Calculated properties

1. AlB2-type TaB₂: LDA in-plane ρλ product 5.796 10⁻¹⁶ Ω m², out-of-plane (c-axis) ρλ product 5.644 10⁻¹⁶ Ω m²
2. ε-ZrH₂: optB88-vdW in-plane ρλ product 20.43 10⁻¹⁶ Ω m², out-of-plane (c-axis) ρλ product 18.55 10⁻¹⁶ Ω m²
3. ScC₂ [P6/mmm], cell parameters taken from ScB₂: r²SCAN in-plane ρλ product 5.088 10⁻¹⁶ Ω m², out-of-plane (c-axis) ρλ product 9.989 10⁻¹⁶ Ω m²
4. rock-salt NbC, +1.6% (111) biaxial strain: LDA in-plane ρλ product 7.283 10⁻¹⁶ Ω m², out-of-plane (c-axis) ρλ product 6.973 10⁻¹⁶ Ω m²